Crystal & Symmetry & Case & Theory & Remark & Substitution energy [eV] \\
\hline
Ga2NP & Cm & Cd substituting for Ga (site 1 of 6), 1 in 12 & HSE06 & - & 1.7 \\
MgSiO3 perovskite & - & substitutional Se impurity at the O site (4-fold site), sublattice concentration 1/24 & r2SCAN+D3(BJ) & - & 8.9 \\
NiAl5 & I4/mcm & Sn substituting for Al (10-fold site), 1 in 40 & MS1 & doubtful: it includes the strain energy of another functional's geometry & 1.0 \\
ordered CsNa1.5Li0.5As & Pm, no. 6 & substitutional Pb impurity at the Na site (next to 3 As, 1 Li and 2 Na), sublattice concentration 1/12 & PBEsol & - & 0.7 \\
Cu2AgNi & P4/mmm, no. 123 & substitutional Fe impurity at the Ni site, sublattice concentration 1/8 & r²SCAN & - & 0.3 \\
Al4AuCaGe2 & R-3m, no. 166 & substitutional Pb impurity at the Al site (next to 1 Au and 3 Ge), sublattice concentration 1/16 & PBEsol & - & 1.2 \\
VSrSi2O7 & Cmcm, no. 63 & substitutional N impurity at the O site (site 4 of 4), sublattice concentration 1/28 & r2SCAN+rVV10 & doubtful: it includes the strain energy of another functional's geometry & 3.8 \\
ordered Hf0.5Zr1.5C & P-3m1, no. 164 & substitutional P impurity at the C site (next to 6 Zr), sublattice concentration 1/12 & PBEsol & - & -0.3 \\
CrW3 & Fm-3m, no. 225 & substitutional vanadium impurity at the Cr site, sublattice concentration 1/8 & r²SCAN & doubtful & -1.0 \\
ordered In0.375Ga0.625P & Fmm2, no. 42 & substitutional Zn impurity at the Ga site (site 1 of 4), sublattice concentration 1/10 & HSE06 & doubtful: it includes the strain energy of another functional's geometry & 1.3 \\
CuLa3SiSe7 & P63, no. 173 & substitutional As impurity at the Se site (site 2 of 3), sublattice concentration 1/14 & HSE06 & doubtful: it includes the strain energy of another functional's geometry & 2.6 \\
ordered Hg0.4Zn0.6Se & Cm, no. 8 & substitutional Ga impurity at the Zn site (site 1 of 3), sublattice concentration 1/9 & PBEsol & doubtful & 0.8 \\
ordered Hf1.5Zr1.5Co2Si3 & Amm2, no. 38 & substitutional Fe impurity at the Co site (site 2 of 2), sublattice concentration 1/12 & HSE06 & doubtful: it includes the strain energy of another functional's geometry & 1.1 \\
Al2Fe3Si3 & P-1, no. 2 & substitutional W impurity at the Fe site (8-fold site), sublattice concentration 1/12 & PBEsol & doubtful & 1.5 \\
thortveitite (Sc2Si2O7) & C2/m & Cr substituting for Si, 1 in 8 & LDA & doubtful: it includes the strain energy of another functional's geometry & 3.6 \\
ordered GaTe0.25Se0.5S0.25 & P3m1, no. 156 & substitutional Sb impurity at the S site, sublattice concentration 1/4 & rev-vdW-DF2 & doubtful & 1.7 \\
Ga3Pt4Ba2Sb & C222, no. 21 & substitutional La impurity at the Ba site, sublattice concentration 1/6 & r2SCAN+D3(BJ)-ATM & - & -0.8 \\
Ti2S3 & R-3, no. 148 & substitutional Cl impurity at the S site, sublattice concentration 1/18 & PBEsol & - & 0.1 \\
Cu2ZnGeTe4 & I-42m & Si substituting for Te, 1 in 16 & PBEsol & - & 1.5 \\
ordered In0.125Ga0.5Al0.375N & Pm, no. 6 & substitutional O impurity at the N site (site 3 of 8), sublattice concentration 1/16 & SevenNet-0 (machine-learned potential) & - & -2.1 \\
Sb2AsS2 & C2/m & Au substituting for Sb (3-fold site), 1 in 12 & HSE06+D3(BJ) & doubtful: it includes the strain energy of another functional's geometry & 1.8 \\
TaPd2 & Immm & Bi substituting for Ta, 1 in 9 & PET-OMAD-S (machine-learned potential) & - & 1.6 \\
Ni8AgCu4Sn3 & Pmmm & Co substituting for Ni (next to 2 Ag, 4 Cu, 4 Ni and 2 Sn), 1 in 16 & PET-OMat-S (machine-learned potential) & - & 0.6 \\
Sn2La2O7 pyrochlore & - & substitutional As impurity at the O site (next to 4 La), sublattice concentration 1/28 & r2SCAN+D3(BJ)-ATM & - & 11.6 \\
In2Cu2Sb & C2/m, no. 12 & substitutional Li impurity at the Cu site, sublattice concentration 1/12 & LDA & doubtful: it includes the strain energy of another functional's geometry & -1.1 \\
Ta2AuAl & P4/mmm & Hg substituting for Al, 1 in 8 & PBEsol & - & 1.4 \\
1T-ZrTe2 & P-3m1 & Au substituting for Zr, 1 in 9 & rVV10 & - & 3.3 \\
Pt3SnS4Se4 & P-3m1, no. 164 & substitutional P impurity at the S site (site 1 of 2), sublattice concentration 1/16 & SCAN+rVV10 & doubtful: it includes the strain energy of another functional's geometry & 0.5 \\
hexagonal WC & P-6m2, no. 187 & substitutional Cr impurity at the W site, sublattice concentration 1/18 & LDA & doubtful: it includes the strain energy of another functional's geometry & 0.8 \\
Ir3InB & R-3m & Mg substituting for In, 1 in 7 & PBEsol & - & -1.0 \\
Al2NiO4 & I41/amd, no. 141 & substitutional W impurity at the Ni site, sublattice concentration 1/4 & r²SCAN & doubtful: it includes the strain energy of another functional's geometry & 1.7 \\
Ba2Ca2PBiO & I4mm, no. 107 & substitutional K impurity at the Ba site (6-fold site), sublattice concentration 1/10 & optB88-vdW & doubtful: it includes the strain energy of another functional's geometry & 1.3 \\